Calculated properties

Within DD-RSH-CAM, as a correction to r²SCAN, Pb₃(PO₄)₂(100) (C2/c, monoclinic) is found to have a DD-RSH-CAM electron affinity of 1.03 eV and an E_vac − E_VBM (DD-RSH-CAM, lowest-energy surface) of 7.20 eV.
orthorhombic ZnSiN₂(100) was studied in DD-RSH-CAM, as a correction to r²SCAN+rVV10, where its DD-RSH-CAM electron affinity equals 1.79 eV and its E_vac − E_VBM (DD-RSH-CAM, lowest-energy surface) equals 7.40 eV.
Within DD-RSH-CAM, as a correction to r²SCAN+rVV10, InSiSe₃(0001) (P-31m, trigonal) is found to have a DD-RSH-CAM electron affinity of 4.65 eV and an E_vac − E_VBM (DD-RSH-CAM, lowest-energy surface) of 6.39 eV.
AgMgInSe₃(010) (Cm, monoclinic) was studied in DD-RSH-CAM, as a correction to r²SCAN, where its DD-RSH-CAM electron affinity equals 4.45 eV and its E_vac − E_VBM (DD-RSH-CAM, lowest-energy surface) equals 6.19 eV.